Simulation summary

- cubic WO₃, neutral oxygen monovacancy, calculated in a cell of 32 atoms: DFT (PBEsol) (remark: doubtful: the moment doesn't fit the electron count, so bands are partly filled on this k-mesh) net spin magnetic moment per cell 0.661 μ_B, largest atomic spin magnetic moment 0.060 μ_B
- CrO₃ (#40), neutral oxygen monovacancy (site 1 of 3), calculated in a cell of 32 atoms: DFT-LDA net spin magnetic moment per cell 2 μ_B, largest atomic spin magnetic moment 1.140 μ_B
- InScN₂ (#2), neutral scandium monovacancy (site 2 of 2), calculated in a cell of 24 atoms: DFT (PBEsol) (remark: doubtful: it relaxed to a cell whose proportions differ from the given one's by over 8%) net spin magnetic moment per cell 0.617 μ_B, largest atomic spin magnetic moment 0.070 μ_B
- Ga₄PSb₃ (#38), neutral phosphorus self-interstitial, calculated in a cell of 32 atoms: DFT (PBEsol) (remark: doubtful) net spin magnetic moment per cell 0.481 μ_B, largest atomic spin magnetic moment 0.069 μ_B
- K2PtF6 (P-3), neutral K vacancy, 27-atom cell: DFT (PBEsol) net spin magnetic moment per cell 1 μ_B, largest atomic spin magnetic moment 0.176 μ_B
- MoWSe₄ (#12), bismuth dopant on a molybdenum site, sublattice concentration 1/4: DFT (PBE) (remark: doubtful) net spin magnetic moment per cell 0.000 μ_B, largest atomic spin magnetic moment 0.000 μ_B
- Mn₃Na₂O₇ (#2), hydrogen dopant on an oxygen site (site 5 of 7), sublattice concentration 1/14: LDA+U net spin magnetic moment per cell 19 μ_B, largest atomic spin magnetic moment 3.542 μ_B
- AlInN₂ (#156), neutral aluminum monovacancy (site 1 of 2), calculated in a cell of 32 atoms: DFT (PBEsol) (remark: doubtful: the moment doesn't fit the electron count, so bands are partly filled on this k-mesh) net spin magnetic moment per cell 2.139 μ_B, largest atomic spin magnetic moment 0.392 μ_B